With vdW-DF-cx, we obtain for Pb2CdSnSe4 (11-20) (R3m, No. 160) (10.5 Å slab) an ionization potential (IP) of 4.85 eV.

With PBEsol, we obtain for ZrRhCuIn (F-43m, No. 216) (remark: without LO-TO splitting) a highest optical phonon frequency at Γ of 189 cm⁻¹.

With HSE06, we obtain for Ni substituting for Pd in Rh2PdAl3 (P4/mmm) (1 in 4) a DOS near E_F (about ±0.4 eV) of 0.262 states/eV per atom.

With HSE06, we obtain for a film, in (100) orientation, of HfPtPd2 (thickness ≈ 10 Å, indexed as {110} in the underlying tetragonal cell, Cu substituted for the outermost Pd) a calculated energy gap of 0.00 eV.

With MACE-MPA-0 (machine-learned potential), we obtain for a neutral Se vacancy (site 1 of 2) in Pd3NiSe6 (R3) (30-atom cell, from the pure elements) an E_form of 0.98 eV.

With PBEsol, we obtain for the neutral H vacancy (1-fold site) in K2AlH5 (P4/mmm, No. 123) (32-atom host supercell, chemical potentials taken from the elemental phases) an E_form of 1.31 eV.

With r²SCAN, we obtain for Ir4Rh (C2/m, No. 12) a DOS near E_F (about ±0.4 eV) of 0.967 states/eV per atom.

Calculations on AuCu2SbS4 (Fmm2, No. 42) with r²SCAN yield a mean atomic volume of 20.6 Å3/atom.

With PBEsol, we obtain for BaIrGa2 (P63/mmc, No. 194) a bulk modulus of 73 GPa.

With HSE06, we obtain for a Mo-on-Sc substitution (next to 3 Si and 3 Te) in Sc8Si3Te4Se (R-3m, No. 166) (1 out of 16) a DOS near E_F (about ±0.4 eV) of 0.291 states/eV per atom.

With PET-OMAD-S (machine-learned potential), we obtain for CaPtGa2 (001) (Cmcm, No. 63) (13.8 Å slab) a γ_surf of 1.10 J/m².

With r²SCAN, we obtain for a Br-on-O substitution in tausonite (SrTiO3) (1 out of 24) an average distance from the impurity site to the 2 nearest atoms of 2.332 Å and a per-atom volume change ΔV/V_0 of 4.837 %.

With PBEsol, we obtain for a Sn-on-Ti substitution in TiVO3 (R-3, No. 148) (1 out of 8) a net spin magnetization integrated over the cell of 0.000 μB and a largest on-site spin moment of 1.596 μB.

Calculations on FeNi5 (110) (Pmmm, No. 47) (6.0 Å slab) with PBEsol yield a workfunction of 5.13 eV.

With PBEsol, we obtain for Na2ZnSiSe4 (I-4) an elastic stiffness coefficient c44 of 16.94 GPa.

Calculations on RuAs3 (P-1, No. 2) with HSE06 yield a calculated energy gap of 1.46 eV.

With HISS, we obtain for a neutral Si vacancy in BaAu3Si (R3) (35-atom cell) a DOS near E_F (about ±0.4 eV) of 0.252 states/eV per atom.

With HSE06, we obtain for ReSeTe (F-43m, No. 216) a calculated direct band gap of 1.136 eV.

Calculations on YbNi2Si2 (100) (I4/mmm, No. 139) (3.9 Å slab) with PBEsol yield a workfunction of 4.16 eV.

Calculations on the (110) surface of Sc5Co4Ga (P4/mmm) (8.8 Å film) with HSE06 (remark: doubtful) yield a spin polarisation of the electronic states near the Fermi level of -12.39 %.

Calculations on a neutral Te vacancy in a sheet of ZrTeS4 (36-atom cell) with r²SCAN yield a separation of the outermost nuclei along the surface normal of 3.253 Å, a mean radial displacement of the defect's first coordination shell (positive outward) of 0.201 Å and a maximum displacement of a host atom from its unrelaxed position of 0.550 Å.

Calculations on the neutral N vacancy (site 8 of 8) in Sc4InGa3N8 (P3m1, No. 156) (supercell size: 48 atoms) with LDA yield a calculated largest gap near E_F of 1.056 eV and a calculated energy gap between occupied and unoccupied states of 0.000 eV.

Calculations on a Zn-on-Pt substitution (site 5 of 5) in CrRhPt14 (P4/mmm, No. 123) (1 out of 28) with PBEsol yield a DOS near E_F (about ±0.4 eV) of 1.257 states/eV per atom, a spin polarisation of the electronic states near the Fermi level of 15.05 %, a net spin magnetization integrated over the cell of 3.951 μB and a largest on-site spin moment of 2.476 μB.

With OFR2, we obtain for the neutral P vacancy (site 4 of 5) in Ga5AlP5Sb (Pmm2, No. 25) (supercell size: 24 atoms) a calculated energy gap between occupied and unoccupied states of 0.000 eV.